Within HSEsol, CuClI (P-1) (remark: doubtful: the run may have ended in a false, metastable or unconverged electronic or spin state) is found to have a density of states within about 0.2 eV of the Fermi level of 0.378 states/eV per atom.
Within HSEsol, a (110)-oriented slab of YAg<sub>2</sub>In (thickness ≈ 10 Å, Au substituted for the outermost Ag) is found to have a density of states within about 0.2 eV of the Fermi level of 0.361 states/eV per atom.